DFT results

Crystal  Symmetry  System  Method  Remark  Isotropic ⁹¹Zr hyperfine coupling a [MHz]
monoclinic ZrO2  P21/c  Ca on Zr's site next to interstitial H, charge 0, spin 1/2, about C1 symmetry, nucleus: Zr with 7 O at 2.09 to 2.17 Å, 2.09 Å from the atom with the most spin  HSE06  this charge is never the stable one; the isotropic part is numerically unsure by about 3 MHz; the isotropic part lacks core polarization  13.0